First-principles data

Calculations on rhombohedral CoHfF6 [R-3, rhombohedral] with OFR2 (remark: doubtful: the cell isn't fully relaxed) yield a volume of 14 Å³/atom.

With rVV10, we obtain for monoclinic C2N4O4Te3 [C2/c, monoclinic] (under an applied pressure of 1.5 GPa) a volume of 16 Å³/atom.